First-principles data

Q: What does r2SCAN meta-GGA give for antipolar orthorhombic (Pbca) ZrO2 with Zn on 3.12% of the cation sites and compensating vacancies on 1.56% of the O sites (clamped to the polar phase's (001) plane at +2% biaxial strain, in its own lowest orientation, one quasi-random Zr31ZnO63 cell) (remark: not checked against measurements)?
A: The film energy relative to the polar orthorhombic phase (Pca2_1) film is -9.9 meV per formula unit.

Task: estimate the r2SCAN+rVV10 result for one H2 molecule in GeSe2 with an amorphous structure (at one cell's bottleneck, in a ring of 11 Ge and 11 Se atoms, centred 2.54 Å from the nearest atom of the undisturbed glass, closest contact H to Se 2.60 Å) (remark: a learned potential made the glass).
Answer: hop length 3.8 Å, max net atomic shift over the hop (glass atoms only) 0.4 Å, activation energy for that single hop out of the shallower well (coarser computational settings) 0.08 eV and E_TS − E(deeper site) for that single hop at coarser settings 0.31 eV

Q: What does DD-PBE0 on HSE06 geometries give for a S dopant on a N site (S_{N}) in wurtzite aluminium nitride in P63mc, #186 (charge 0, spin 1/2, about Cs symmetry, nucleus: Al with 4 N at 1.88 to 1.91 Å, 3.26 Å from the atom with the most spin) (remark: the isotropic part lacks core polarization)?
A: The isotropic hyperfine parameter a for ²⁷Al is 47.0 MHz and the axial part b of the aluminum-27 hyperfine interaction (A∥ = A_iso + 2b) is 1.44 MHz.

Q: What does HSE06 ΔSCF on r2SCAN geometries give for the P–O complex (P_{In}–O_{P}) in zinc blende indium monophosphide (charge +1, atom: P with 3 P at 2.25 Å, part of the defect) (remark: such values missed their lab check, which had only other elements; one k-point can split like atoms by about 0.3 eV)?
A: The P 2p core-level binding energy shift from the defect-free crystal is 2.06 eV.

Q: What does r2SCAN meta-GGA give for Cu substituting for Al at the Σ7 (321)[-111] symmetric tilt grain boundary in CsCl-type RuAl (one solute atom per 1.00 nm²) (remark: not checked against measurements; the host has moments that may be an artifact)?
A: The Rice-Wang change in work of separation per solute atom, solute at its most stable site on either fracture surface (negative if embrittling) is -0.23 eV, the change in work of separation per unit area (solute at its most stable site on either fracture surface) is -0.04 J/m^2 and the E(solute at its most stable site on either fracture surface) − E(solute substituted in bulk RuAl) is -0.65 eV.

Task: estimate the r2SCAN on HSE06 geometries result for W on Si's site in diamond cubic Si in Fd-3m (charge -1, spin 1/2, about D2d symmetry, nucleus: Si with 4 Si at 2.35 to 2.36 Å, 7.71 Å from the atom with the most spin, mean of 4 alike) (remark: the isotropic part lacks core polarization).
Answer: Fermi-contact hyperfine coupling a for silicon-29 -3.03 MHz and anisotropic ²⁹Si hyperfine constant b (A∥ = a + 2b) -0.21 MHz

Q: What does ωB97M-V/SMD//B3LYP-D4 give for the aqueous cleavage of the Si-H bond of Si(OSiH3)(SiH3)2-H (a cluster model of silicon's native oxide) by HF with H3O⁺ (3 more waters included explicitly, 1 mol dm⁻³ etchant with its components already associated, proceeds associatively) (remark: this method missed its lab check)?
A: The G_rel of the product complex (25 °C, reference: infinitely separated reactants) is -63.6 kJ/mol.

Q: What does DD-r2SCAN give for B on Si's site next to a vacancy of N in beta-Si3N4 in P63/m (on the N site with 3 Si neighbours at a mean 1.73 Å, net spin 1 μB at charge +1 and 0 μB at charge 0) (remark: one charge is never the lowest (negative U); such values missed their lab check)?
A: The 0 K emission peak width (FWHM) for capture of a CBM electron by the +1 charge state is 0.68 eV.

Task: estimate the r2SCAN meta-GGA result for the Si–Al complex (Si_{Ge}–Al_{Ge}) in alpha-quartz germanium(IV) oxide (charge -1, C1 symmetry, local vibrational mode: the 6th highest of 11, in a phonon gap) (remark: its lab check passed, but had no case like this; may lie within the host's longitudinal optical band).
Answer: change in harmonic wavenumber when the defect's silicon-28 atom is replaced by silicon-30 -5.3 cm^-1

Q: What does detailed balance with unit sticking on r2SCAN+rVV10//rev-vdW-DF2 give for CH3CH(CH3)NCHCH3 adsorbed on Al/Cu-terminated θ-CuAl2(101) (remark: the same calculation in rev-vdW-DF2 missed its lab check on binding energies)?
A: The desorption rate constant at 200 °C, log10(k/s⁻¹) is 4.1, the desorption rate constant at 300 °C, log10(k/s⁻¹) is 6.6 and the desorption rate constant at 400 °C, log10(k/s⁻¹) is 8.3.

Q: What does DFT (PBEsol) give for the band of the O-H stretch of OH bonded to two Al (the lower in wavenumber of 2 such; one mode per cell) on amorphous Al2O3 surface model (OH coverage = 7.2 nm⁻²) (cell covering 1.1 square nanometres) (remark: not checked against measurements; one small patch, and a learned potential made the glass; rough, from few k-points)?
A: The IR band intensity per simulation cell (sum over both field directions parallel to the surface) is 38 km/mol.

Q: What does HSE06 on r2SCAN geometries give for a Zn atom (bonded to 4 O; 3.54 Å from the defect) at an O vacancy holding two H (charge 0; as two H on metals; the missing O was bonded to 2 Ga and 1 Zn; nearest metals Ga at 1.7 Å, Ga at 2.0 Å, Zn at 2.4 Å, Zn at 3.0 Å and Zn at 3.3 Å) in Ga-Zn-O in the amorphous phase (Ga:Zn at. ratio 1:1) (remark: such values missed their lab check; a learned potential made the glass)?
A: The C_Q (e²qQ/h) of ⁶⁷Zn is 25.6 MHz.